## Na3RuH7 (space group Imm2)
r2SCAN results
ρ_calc: 2.66 g cm⁻³
decomposition energy (negative if stable): 24 meV atom⁻¹
cohesive energy: 2.66 eV/atom

## monoclinic CoSeCl (space group C2/m, no. 12)
r2SCAN+rVV10 results
ρ_calc: 5.09 g cm⁻³
decomposition energy (negative if stable): 72 meV atom⁻¹
cohesive energy: 3.65 eV/atom

## tetragonal KIr4SiAs2 (space group P4/mmm, no. 123), ISPIN = 1
r2SCAN results
ρ_calc: 10.89 g cm⁻³
cohesive energy: 5.47 eV/atom
N(E_F): 0.409 per eV per atom

## monoclinic HfRu5B (space group P2/m, no. 10), ISPIN = 1
r2SCAN results
ρ_calc: 12.28 g cm⁻³
cohesive energy: 6.56 eV/atom
N(E_F): 0.523 per eV per atom

## orthorhombic TlNO3 (space group Pnma, no. 62)
r2SCAN+rVV10 results
ρ_calc: 5.78 g cm⁻³
decomposition energy (negative if stable): 14 meV atom⁻¹
cohesive energy: 3.76 eV/atom
experimental value: TlNO3 (III, Pnma): density = 5.556 g/cm³ (single crystal)

## triclinic Cs2AgTaS4 (space group P-1, no. 2)
r2SCAN+rVV10 results
ρ_calc: 4.71 g cm⁻³
decomposition energy (negative if stable): 7 meV atom⁻¹
cohesive energy: 4.42 eV/atom

## tetragonal PtAl (space group I4/m, no. 87)
r2SCAN results
ρ_calc: 11.15 g cm⁻³
cohesive energy: 5.43 eV/atom
N(E_F): 0.264 per eV per atom
experimental value: PtAl (P213): density = 12.8 g/cm³ (X-ray)

## orthorhombic MnOF2 (space group Cmc21, no. 36)
r2SCAN+rVV10 results
ρ_calc: 4.26 g cm⁻³
decomposition energy (negative if stable): 58 meV atom⁻¹
cohesive energy: 4.40 eV/atom

## tetragonal MgBeCl4 (space group I-4, no. 82)
PBE results
ρ_calc: 1.78 g cm⁻³
decomposition energy (negative if stable): 43 meV atom⁻¹
cohesive energy: 3.47 eV/atom

## monoclinic Ba2Bi2O2Se3 (space group C2/m, no. 12)
r2SCAN+rVV10 results
ρ_calc: 6.74 g cm⁻³
decomposition energy (negative if stable): -53 meV atom⁻¹
cohesive energy: 4.33 eV/atom

## CsGdTe4 (space group P4/nbm)
r2SCAN results
ρ_calc: 5.80 g cm⁻³
decomposition energy (negative if stable): -15 meV atom⁻¹
cohesive energy: 3.42 eV/atom

## orthorhombic Tl4ZnTe3 (space group Iba2, no. 45)
r2SCAN+rVV10 results
ρ_calc: 8.15 g cm⁻³
cohesive energy: 2.67 eV/atom